DFT results

Q: What does PBE give for the TiW₂(11-20) surface (P-3m1, No. 164) (6.7 Å thin film) (remark: doubtful: it includes the strain energy of another functional's geometry)?
A: The surface energy per unit area is 2.8 J m-2.

Q: What does HSE06@PBE give for Sn2GeS2Se4 (Cm)?
A: The theoretical E_g^dir is 1.044 eV.

Task: estimate the PBEsol result for an In dopant on a Sn site in Rh₂Sn (Pnma, No. 62) (12.5% In substitution).
Answer: near-Fermi-level density of states (DOS, window half-width ≈ 0.4 eV) 0.732 states/eV per atom

Task: estimate the PBEsol result for a Cr dopant on a W site in a sheet of WSSe (8.33% Cr substitution) (remark: doubtful).
Answer: height difference Δz between the highest and lowest atoms 3.254 angstrom, average distance from the dopant site to its 6 nearest neighbors 2.374 angstrom and areal strain based on area per atom -0.544 %

Task: estimate the PBEsol result for a neutral Cd vacancy in CaCd2Sb2 (P-3m1) (30-atom cell, from the pure elements).
Answer: defect formation energy 1.1 eV

Q: What does r2SCAN give for PbSi₅ (P3m1, No. 156)?
A: The lattice parameter a is 4.001 angstrom and the lattice constant c is 9.899 angstrom.

Task: estimate the LDA result for the wurtzite magnesium telluride(10-10) surface (16.0 Å thin film).
Answer: conduction band minimum below the vacuum level 4.0 eV

Task: estimate the HSE06@PBE result for neutral antisite Mo on the W sublattice in WMo₃S₇Se (P3m1, No. 156) (supercell size: 48 atoms) (remark: doubtful: the step to a band edge, which was taken from another method's bands, may not hold here).
Answer: theoretical maximum bandgap in the neighbourhood of the Fermi energy 1.118 eV and theoretical energy gap between occupied and unoccupied states 1.118 eV

Task: estimate the PBEsol result for hexagonal InGaO3 (P63/mmc).
Answer: E_form -1.8 eV atom⁻¹

Task: estimate the LDA result for an ultrathin sheet of BN (boron nitride) (P-6m2, No. 187) (N = 3 layers).
Answer: m_e* 0.51 m0

Task: estimate the HSE06 result for a (11-20) film of GaSb (about 8 Å thick, with As for the outermost Sb).
Answer: theoretical band gap 1.8 eV

Task: estimate the r2SCAN result for MnNiAl₂ (P4/mmm, No. 123) (remark: doubtful).
Answer: E_form -0.5 eV atom⁻¹